1. Al3YO6 [R3]: DFT-PBEsol ρ_calc 4.594 g/cm3, average nearest-neighbor distance 1.906 angstrom, lattice parameter a 5.025 angstrom, cell parameter along the c axis 13.18 angstrom, average Y-site bond length (6 nearest neighbors) 2.294 angstrom
2. PtPbH6 [R-3m]: DFT-PBE ρ_calc 8.045 g/cm3, average nearest-neighbor distance 1.757 angstrom, lattice parameter a 6.698 angstrom, cell parameter along the c axis 6.508 angstrom, average H-site bond length (first coordination sphere) 1.651 angstrom
3. PdLiPt3 [Cm]: DFT-PBEsol ρ_calc 16.14 g/cm3, average nearest-neighbor distance 2.676 angstrom
4. NbN [I4_1md]: DFT-PBE ρ_calc 8.116 g/cm3, average nearest-neighbor distance 2.224 angstrom, lattice parameter a 2.910 angstrom, cell parameter along the c axis 10.33 angstrom, average N-site bond length (6 nearest neighbors) 2.239 angstrom; vs lab value: NbN (phase not stated): density = 8.4 g/cm³ (298 K)
5. AlGaIn2As4 [Pm]: DFT-PBE ρ_calc 4.913 g/cm3, average nearest-neighbor distance 2.532 angstrom, lattice parameter a 6.917 angstrom, unit-cell parameter b 4.196 angstrom, cell parameter along the c axis 7.291 angstrom, β (conventional cell) 90.01 °
6. In [Pm-3m]: DFT-r2SCAN ρ_calc 6.736 g/cm3, average nearest-neighbor distance 3.047 angstrom, lattice parameter a 3.047 angstrom, average In-site bond length (6 nearest neighbors) 3.047 angstrom; vs lab value: In (face-centred tetragonal, I4/mmm): density = 7.3 g/cm³ (293.2 K)
7. AlBi2ScO6 [R3]: DFT-PBEsol ρ_calc 7.493 g/cm3, average nearest-neighbor distance 2.032 angstrom, lattice parameter a 5.581 angstrom, cell parameter along the c axis 14.44 angstrom, average Bi-site bond length (6 nearest neighbors) 2.396 angstrom
8. Al5In2Sb7 [I-4m2]: DFT-PBEsol ρ_calc 4.693 g/cm3, average nearest-neighbor distance 2.696 angstrom, lattice parameter a 4.435 angstrom, cell parameter along the c axis 43.78 angstrom, average Sb-site bond length (4 nearest neighbors) 2.714 angstrom
9. L10 PdFe [P4/mmm], (110)-layered antiferromagnetic order: DFT-PBEsol ρ_calc 10.22 g/cm3, average nearest-neighbor distance 2.616 angstrom
10. GaSbS3 [C2/m]: PBE+D3(BJ) ρ_calc 4.189 g/cm3, average nearest-neighbor distance 2.404 angstrom, lattice parameter a 14.44 angstrom, unit-cell parameter b 3.507 angstrom, cell parameter along the c axis 10.05 angstrom, β (conventional cell) 116.3 °
11. WTiO5 [I4mm]: DFT-r2SCAN ρ_calc 4.244 g/cm3, average nearest-neighbor distance 1.849 angstrom, lattice parameter a 5.145 angstrom, cell parameter along the c axis 9.217 angstrom, average Ti-site bond length (5 nearest neighbors) 1.887 angstrom
12. Ti2CN [R-3m]: DFT-PBEsol ρ_calc 5.273 g/cm3, average nearest-neighbor distance 2.122 angstrom, lattice parameter a 3.001 angstrom, cell parameter along the c axis 14.74 angstrom, average Ti-site bond length (6 nearest neighbors) 2.124 angstrom
13. ZrSi3C2Ge2 [P3m1]: rVV10 ρ_calc 4.574 g/cm3, average nearest-neighbor distance 2.137 angstrom, lattice parameter a 3.244 angstrom, cell parameter along the c axis 13.73 angstrom, average Zr-site bond length (first coordination sphere) 2.284 angstrom
14. TaBiPbSrO6 [Amm2], Amm2 chemical order, 0% hetero-pairs: DFT-PBEsol ρ_calc 7.837 g/cm3, average nearest-neighbor distance 2.076 angstrom, lattice parameter a 16.23 angstrom, unit-cell parameter b 6.259 angstrom, cell parameter along the c axis 6.512 angstrom
15. PbSnBa2O6 [Fm-3m], (001)-plane biaxial strain: -1%: DFT-PBE ρ_calc 7.571 g/cm3, average nearest-neighbor distance 2.263 angstrom, minimum first-shell distance around Ba 2.985 angstrom, maximum first-shell bond length around barium 3.009 angstrom, out-of-plane strain normal to (001) 0.574 %
16. CuNiFeCr [P4mm]: DFT-PBEsol ρ_calc 8.676 g/cm3, average nearest-neighbor distance 2.430 angstrom, lattice parameter a 2.430 angstrom, cell parameter along the c axis 7.455 angstrom, average Cu-site bond length (14 nearest neighbors) 2.658 angstrom
17. Tl [P63/mmc]: DFT-PBE ρ_calc 10.92 g/cm3, average nearest-neighbor distance 3.462 angstrom, lattice parameter a 3.600 angstrom, cell parameter along the c axis 5.538 angstrom, average Tl-site bond length (12 nearest neighbors) 3.531 angstrom; vs lab value: density = 11.85 g/cm³ (hex), a = 3.456, c = 5.524 Å (α, hcp)
18. SnSi3Ge4 [Cm], Cm order with 42% unlike pairs: DFT-PBE ρ_calc 4.300 g/cm3, average nearest-neighbor distance 2.452 angstrom, lattice parameter a 26.68 angstrom, unit-cell parameter b 4.065 angstrom, cell parameter along the c axis 7.056 angstrom, β (conventional cell) 95.16 °
19. Sb8Se3Te [P3m1]: r2SCAN+D3(BJ) ρ_calc 6.430 g/cm3, average nearest-neighbor distance 2.896 angstrom, lattice parameter a 4.145 angstrom, cell parameter along the c axis 23.24 angstrom, average Sb-site bond length (6 nearest neighbors) 3.072 angstrom
20. W3N8 [Cmmm]: DFT-PBE ρ_calc 8.154 g/cm3, average nearest-neighbor distance 1.968 angstrom, lattice parameter a 6.632 angstrom, unit-cell parameter b 10.45 angstrom, cell parameter along the c axis 3.899 angstrom, average N-site bond length (first coordination sphere) 2.104 angstrom
21. CuGe3Se3Te [P4/mmm]: DFT-PBEsol ρ_calc 6.398 g/cm3, average nearest-neighbor distance 2.721 angstrom, lattice parameter a 5.551 angstrom, cell parameter along the c axis 5.442 angstrom, average Cu-site bond length (6 nearest neighbors) 2.757 angstrom
22. rock-salt HfC, (001)-plane biaxial strain: -2%: DFT-PBE ρ_calc 12.98 g/cm3, average nearest-neighbor distance 2.280 angstrom, minimum first-shell distance around C 2.280 angstrom, maximum first-shell bond length around carbon 2.346 angstrom, out-of-plane strain normal to (001) 0.837 %; vs lab value: unstrained HfC (Fm-3m): density = 12.6 g/cm³ (theoretical density)
23. BiSnSbS4 [R3m]: rev-vdW-DF2 ρ_calc 5.430 g/cm3, average nearest-neighbor distance 2.740 angstrom, lattice parameter a 3.983 angstrom, cell parameter along the c axis 38.58 angstrom, average S-site bond length (first coordination sphere) 2.799 angstrom
24. NiHfSi4 [R-3m]: DFT-PBE ρ_calc 6.169 g/cm3, average nearest-neighbor distance 2.396 angstrom, lattice parameter a 3.701 angstrom, cell parameter along the c axis 23.80 angstrom, average Hf-site bond length (8 nearest neighbors) 2.757 angstrom